alpha-B (R-3m), -1.6% biaxial strain in the (10-10) plane
functional: LDA
computed direct band gap: 1.694 eV
measured: B (amorphous): smallest direct gap 1.38 eV (film, from spectral dependence of imaginary permittivity, optical constants)